First-principles data

| crystal | system | functional | remark | result |
|---|---|---|---|---|
| hawleyite (CdS) | substitutional Co impurity at the Cd site | r²SCAN | - | Bader charge of the Co atom (defect charge +1) 1.08 e; Bader charge of the Co atom (defect charge 0) 0.99 e |
| the reaction HN(CH3)2* → N(CH3)2* + H* on Al-terminated γ-TiAl(110) | - | harmonic transition-state theory on RPBE//rev-vdW-DF2 | - | log10 of the forward rate constant in s⁻¹ (200 °C) 2.4; log10 of the forward rate constant in s⁻¹ (300 °C) 4.3; log10 of the forward rate constant in s⁻¹ (400 °C) 5.7; log10 of the backward rate constant in s⁻¹ (300 °C, per site at unit coverages) 3.0; log10 of the reaction probability per collision from the gas (300 °C) -8.4 |
| clean TiN(100) surface | reaction MoCp2H2 → MoH2(C5H5)* + C5H5* (MoCp2H2 = bis(cyclopentadienyl)dihydridomolybdenum) at a full inhibitor layer of acetic acid (bound by AcOH → C2H3O2* + ½ H2; 5.6 per nm²), 1.78 nm² cell, gas at 10 Pa | transition-state theory on optB88-vdW//r²SCAN+rVV10 | not checked against measurements; from a constrained structure, not a true saddle; with estimated vibrations | log10 of the rate constant of the reaction from the adsorbed state in s⁻¹ (250 °C) -32.4 |
| hydroxylated monoclinic HfO2(-111), with 2.3 terminal OH and 2.3 bridging OH per nm² | Hf atom (in C2H6HfN; bonded to N, and to 4 O of the surface) of the adsorbed product of the step O-H* + (O)2Hf(NMe2)2* → (O)3Hf(NMe2)* + HNMe2 (earlier: Hf(NMe2)4 binds at O-H and loses NMe2 as HNMe2, then the grafted group loses NMe2 as HNMe2 to another O-H), coverage 0.76 per nm² | r²SCAN ΔSCF on r²SCAN+rVV10 geometries | its lab check passed, but had no case like this; its calibration, in a metal, may not carry over; the product may have lower forms; less sure for a transition metal in a compound | core-level Hf 4f7/2 binding energy (from the vacuum level of the adsorbate-free surface, calibrated to one measured line) 20.22 eV |